| Crystal | Space group | Case | Functional | Remark | Result | measured |
|---|---|---|---|---|---|---|
| Y2ScInN4 | Pmmm | - | AK13 | - | average high-frequency dielectric constant 8.716; polarization-averaged long-wavelength refractive index 2.952 | - |
| Al₂SSeTe | Cm | - | PBEsol | doubtful | average high-frequency dielectric constant 6.556; average lattice thermal conductivity at 300 K 6.100 W m-1 K-1; mean phonon thermal conductivity κ_ph at 300 K, excluding phonon-isotope scattering 6.297 W m-1 K-1; polarization-averaged long-wavelength refractive index 2.560 | - |
| K2TeBr3Cl3 | Cm | - | PBEsol | - | average high-frequency dielectric constant 3.808; polarization-averaged long-wavelength refractive index 1.951 | - |
| Ca₄BiTeSBr | I-4m2 | - | r2SCAN+D3(BJ) | - | average high-frequency dielectric constant 6.207; polarization-averaged long-wavelength refractive index 2.491 | - |
| LiIBr₂ | P6₃/mmc | +2% uniaxial strain along [1-100] | r2SCAN | doubtful | average high-frequency dielectric constant 4.386; polarization-averaged long-wavelength refractive index 2.094 | - |
| AgAlS₂ | P3m1 | -0.75% biaxial strain in the (11-20) plane | HLE16 | - | average high-frequency dielectric constant 5.621; polarization-averaged long-wavelength refractive index 2.371 | unstrained AgAlS2 (chalcopyrite, I-42d): refractive index 2.3 |
| FrAuS | Cmcm | - | PBEsol | doubtful | average high-frequency dielectric constant 4.996; polarization-averaged long-wavelength refractive index 2.235 | - |
| Cd2Zn3SSe4 | R3m | - | PBEsol | doubtful | average high-frequency dielectric constant 7.452; average lattice thermal conductivity at 300 K 6.383 W m-1 K-1; κ_lat ⊥ c at 300 K 7.081 W m-1 K-1; lattice contribution to the c-axis thermal conductivity at 300 K 4.985 W m-1 K-1; mean phonon thermal conductivity κ_ph at 300 K, excluding phonon-isotope scattering 6.576 W m-1 K-1; polarization-averaged long-wavelength refractive index 2.730 | - |
| Ca4As2ClBr | P2/m | - | PBEsol | doubtful | average high-frequency dielectric constant 6.173; polarization-averaged long-wavelength refractive index 2.485 | - |
| Sr₂CaSbCl₃ | P4/mmm | - | PBEsol | - | average high-frequency dielectric constant 4.555; polarization-averaged long-wavelength refractive index 2.134 | - |
| Cu₂B₂STeSe₂ | C2 | - | PBEsol | doubtful | average high-frequency dielectric constant 10.51; polarization-averaged long-wavelength refractive index 3.241 | - |
| RbO₂Cl | Cmcm | - | PBEsol+D3(BJ) | - | average high-frequency dielectric constant 2.705; polarization-averaged long-wavelength refractive index 1.645 | - |
| Li₄CaAs₂ | R-3m | - | GAM | doubtful | average high-frequency dielectric constant 10.45; polarization-averaged long-wavelength refractive index 3.233 | - |
| KTlCu₂Br₂Cl₂ | C2 | - | PBEsol | - | average high-frequency dielectric constant 4.113; polarization-averaged long-wavelength refractive index 2.028 | - |
| SrInGaSnO6 | R3 | on the lattice of SrAlInSnO6 | SOGGA | - | average high-frequency dielectric constant 4.443; polarization-averaged long-wavelength refractive index 2.108; Δn (n_e − n_o) -0.025 | - |
| SrTiP₂O₈ | C2/m | on the lattice of SrHfP2O8 | r2SCAN | - | average high-frequency dielectric constant 3.290; polarization-averaged long-wavelength refractive index 1.814 | - |
| AgAlO₂ | Pna2₁ | - | r2SCAN+D4 | - | average high-frequency dielectric constant 3.855; polarization-averaged long-wavelength refractive index 1.963 | - |
| BaGa₂Se₂Te₂ | Cccm | - | PBEsol | doubtful | average high-frequency dielectric constant 7.718; polarization-averaged long-wavelength refractive index 2.778 | - |
| PbCdSSe | R3m | - | PBEsol | doubtful | average high-frequency dielectric constant 14.59; average lattice thermal conductivity at 300 K 1.273 W m-1 K-1; κ_lat ⊥ c at 300 K 1.257 W m-1 K-1; lattice contribution to the c-axis thermal conductivity at 300 K 1.307 W m-1 K-1; mean phonon thermal conductivity κ_ph at 300 K, excluding phonon-isotope scattering 1.276 W m-1 K-1; polarization-averaged long-wavelength refractive index 3.820 | - |
| Mg₂GaPN₄ | Pmn2₁ | - | AK13 | - | average high-frequency dielectric constant 4.082; polarization-averaged long-wavelength refractive index 2.020 | - |
| RbIrSe₂ | R-3m | - | PBEsol | doubtful | average high-frequency dielectric constant 10.93; polarization-averaged long-wavelength refractive index 3.306 | - |
| Rb6Au2IBr3 | C2 | - | HLE16 | - | average high-frequency dielectric constant 2.358; polarization-averaged long-wavelength refractive index 1.536 | - |
| NaScSeTe | R3m | - | PBEsol | doubtful | average high-frequency dielectric constant 9.128; polarization-averaged long-wavelength refractive index 3.021 | - |
| BeZnSe2 | R3m | - | r2SCAN | - | average high-frequency dielectric constant 5.955; polarization-averaged long-wavelength refractive index 2.440; Δn (n_e − n_o) 0.028 | - |
| Ba2SrSiO5 | I4/mcm | - | r2SCAN | - | average high-frequency dielectric constant 3.465; polarization-averaged long-wavelength refractive index 1.861; Δn (n_e − n_o) -0.029 | - |
| Be₂Si₂As₃P | C2 | - | SOGGA | doubtful | average high-frequency dielectric constant 10.79; polarization-averaged long-wavelength refractive index 3.284 | - |
| ZnSiPAs | I212121 | - | PBEsol | doubtful | average high-frequency dielectric constant 11.80; polarization-averaged long-wavelength refractive index 3.436 | - |
| BaSrGeSe4 | Pm | - | r2SCAN | - | average high-frequency dielectric constant 5.339; polarization-averaged long-wavelength refractive index 2.311 | - |
| Lu₂S₂Te | Immm | - | r2SCAN | - | average high-frequency dielectric constant 6.451; polarization-averaged long-wavelength refractive index 2.540 | - |
| LuBiO₃ | R3c | - | r2SCAN | - | average high-frequency dielectric constant 4.994; polarization-averaged long-wavelength refractive index 2.235; Δn (n_e − n_o) -0.035 | - |
| Tl3In2Cl2Br3 | Cm | - | PBEsol | - | average high-frequency dielectric constant 5.724; polarization-averaged long-wavelength refractive index 2.393 | - |
| CaTlO6I | P312 | on the lattice of BaTlO6I | PBEsol | - | average high-frequency dielectric constant 3.886; polarization-averaged long-wavelength refractive index 1.971 | - |